First-principles data

With r2SCAN+U+rVV10, we obtain for BiFe₃O₆ [Pbcm] a volumetric mass density of 7.00 g/cm³ and a ΔE vs. competing phases of 20 meV/atom.

Calculations on a (013)-oriented K₃LiGe₂Si₂ surface [Pnma] with DFT-r2SCAN yield a surface formation energy of 0.36 J/m^2.

With PBEsol+DMFT at 600 K with a fixed double counting, paramagnetic, we obtain for Mn₂NbSi [Fm3̄m] a charge gap of the paramagnetic DMFT solution of 0.0 eV, a DMFT mass renormalization of 1.77, a Sommerfeld constant per formula unit calculated within DMFT of 20.8 mJ/(mol K²), a highest DMFT-calculated instantaneous local moment along the quantization axis of 2.08 μ_B and a largest long-lived local moment along one axis in paramagnetic DMFT of 0.71 μ_B.

Calculations on CsTl₂Fe₃O₆ [P2₁] with r2SCAN+rVV10 yield a stabilization energy of the most stable spin configuration found, collinear or not, relative to the trial's own configuration of 28.7 meV per magnetic atom, an energy lowering due to spin noncollinearity with the structure frozen of 22.8 meV per magnetic atom, an angle between the closest noncollinear magnetic moments of 156 degrees, an E(lowest collinear) − E(noncollinear) of 28.7 meV per magnetic atom, an energy lowering from the most stable planar or collinear to a non-coplanar spin structure of 0.0 meV per magnetic atom and an E_FM − E_min (minimum over collinear and non-collinear orders) of 446 meV per magnetic atom.

Calculations on FeCoPt₂ [I4/mmm] with DFT-r2SCAN yield a K_0 of 220 GPa.

With DFT-r2SCAN, we obtain for V₃Ni₂₀P₆ [Fm3̄m] a V/N of 11.3 Å3/atom.

With DFT-r2SCAN, we obtain for Ta₃Pt₅Sb₅ [C2] a ΔH_f of -0.52 eV atom⁻¹.

With DFT-r2SCAN, we obtain for Ta₂CN [I4₁/amd] a V/N of 10.9 Å3/atom.

With DFT-r2SCAN, we obtain for CaCuAs [P4/nmm] a total magnetic moment per atom of 0.00 Bohr magnetons per atom.

With r2SCAN+U, we obtain for Rb₁₃Fe₁₇O₃₂ [C2] a volumetric mass density of 4.06 g/cm³ and a ΔE vs. competing phases of 55 meV/atom.

Calculations on LiBe₂AlO₄ [I4̄] with DFT-HSE06 yield a calculated VBM–CBM gap of 7.78 eV.

Calculations on Y2BiNiO6 [P-1] with r2SCAN+U+rVV10 yield a V/N of 12.7 Å3/atom.

With DFT-r2SCAN, we obtain for Zr₃MoN₆ [Cmc2₁] a total magnetic moment per atom of 0.00 Bohr magnetons per atom.

With r2SCAN+U, we obtain for Ni₇Fe₂₂O₄₀ [P2] a ΔH_f of -1.61 eV atom⁻¹.

With DFT-r2SCAN, we obtain for a (011̄1)-oriented Li₃ScP₂ surface [P3̄m1] a surface formation energy of 0.71 J/m^2.

With DFT-r2SCAN, we obtain for tricobalt tetraselenide [P2₁/m] a volumetric mass density of 6.08 g/cm³, a cohesive energy of the solid of 3.66 eV atom⁻¹ and a DOS at the Fermi level of 0.305 per eV per atom. In experiments on Co3Se4 (bornhardtite, Fd-3m), the density is 6.166 g/cm³ (calculated from X-ray cell).

With r2SCAN+U, we obtain for Sr₂YMnO₅ [P2₁/m] a ΔH_f of -3.04 eV atom⁻¹.

With r2SCAN+U, we obtain for RhVOF4 [Cc] a V/N of 11.6 Å3/atom.

With DFT-r2SCAN, we obtain for a (011̄5)-oriented CuAuGa₂Al₂ surface [R3̄m] a surface formation energy of 1.10 J/m^2.

Calculations on ZrWMoO7 [C2/m] with r2SCAN+rVV10 yield a volumetric mass density of 5.08 g/cm³, a ΔE vs. competing phases of 287 meV/atom and a cohesive energy of the solid of 6.47 eV atom⁻¹.

Calculations on HfV2Co [P3m1] with DFT-r2SCAN yield a largest atomic magnetic moment of 1.37 μ_B, a saturation magnetization of 0.00 T, a magnitude of the spin polarization at the Fermi level of 0.00 % and an energy of the lowest non-ferromagnetic order relative to the ferromagnetic state of -6 meV per magnetic atom.

With DFT-r2SCAN, we obtain for InMo₃N₅ [P3m1] a volumetric mass density of 7.90 g/cm³, a ΔE vs. competing phases of 23 meV/atom, a cohesive energy of the solid of 5.24 eV atom⁻¹ and a DOS at the Fermi level of 0.14 per eV per atom.

With DFT-PBEsol, we obtain for Ti₂Co₂NiCuInSn [Pmm2] a total magnetic moment per atom of 0.00 Bohr magnetons per atom.

With DFT-HSE06, we obtain for GaSn₃S₇ [R3̄] a calculated VBM–CBM gap of 0.85 eV.